Computed values

Compound; Symmetry; System; Functional; Remark; Result
Nb3Co; Pm-3n; -; PBEsol; -; "density of states within about 0.4 eV of the Fermi level 1.044 states/eV per atom; shear modulus (Hill average) 89.22 GPa; Young's modulus (Hill average) 234.2 GPa; elastic constant C11 401.0 GPa; elastic constant C12 111.8 GPa; elastic constant C44 63.90 GPa"
MoNb₂Se₂Te₄; No. 156; -; OFR2; -; density of states within about 0.4 eV of the Fermi level 0.625 states/eV per atom
A15 V3Ge; Pm-3n; -; HSE12; -; density of states within about 0.4 eV of the Fermi level 0.739 states/eV per atom
Ca2CuN2; I4/mmm; Ag substituting for Cu, 1 in 9; PBEsol; -; density of states within about 0.4 eV of the Fermi level 0.587 states/eV per atom
Ni₄Ti₇La; No. 8; closely spaced impurity pair; HISS; -; density of states within about 0.4 eV of the Fermi level 0.619 states/eV per atom
Hf3Zr3CoSb2; P-62m; Sc substituting for Hf, 11.1% Sc; PBEsol; -; density of states within about 0.4 eV of the Fermi level 0.850 states/eV per atom
SnGeTe₃; No. 162; neutral Te(Sn), 30 atoms per supercell; MS-PBEl; -; density of states within about 0.4 eV of the Fermi level 0.287 states/eV per atom
Rh₃Nb₂Ta; No. 123; W(Ta), 1-in-4 replacement; HSEsol; -; density of states within about 0.4 eV of the Fermi level 0.614 states/eV per atom
IrCu2Al9; P4/mmm; neutral Ir vacancy, 48-atom cell; optB88-vdW; -; density of states within about 0.4 eV of the Fermi level 0.336 states/eV per atom
TaWSe2Te2; P3m1; neutral Ta vacancy (next to 6 Se), 36-atom cell; rev-vdW-DF2; doubtful: the cells may differ in a second way, such as a distortion that only some of them made, so their differences needn't come from the stated change; density of states within about 0.4 eV of the Fermi level 0.411 states/eV per atom
Au₂GeSb; No. 166; -; PBEsol; -; density of states within about 0.4 eV of the Fermi level 0.443 states/eV per atom
Zr₂Si; No. 140; Pb(Si), 1-in-8 replacement; HSEsol; -; density of states within about 0.4 eV of the Fermi level 0.391 states/eV per atom
MnCrMg₆O₈; No. 123; -; PBEsol; -; "density of states within about 0.4 eV of the Fermi level 0.154 states/eV per atom; spin polarisation near the Fermi level -25.48 %; largest spin moment on one atom 4.024 μB"
Rh₆BSn₄; No. 194; -; HSE06; -; density of states within about 0.4 eV of the Fermi level 0.180 states/eV per atom
ZrRh2; Pnma; -; r2SCAN-L; -; density of states within about 0.4 eV of the Fermi level 0.692 states/eV per atom
In₅Pt₁₁; No. 10; -; SOGGA11; -; density of states within about 0.4 eV of the Fermi level 0.432 states/eV per atom